Computed values

1. ordered Sn0.5Ge0.5 [R-3m], (0001)-oriented surface, hydrogen-terminated film, 21.5 Å thick: DFT (PBE) electron affinity (EA) 4.60 eV
2. ordered PbS0.5Se0.5 [R-3m], (11-20)-oriented surface, d_slab = 8.5 Å: DFT-LDA electron affinity (EA) 3.83 eV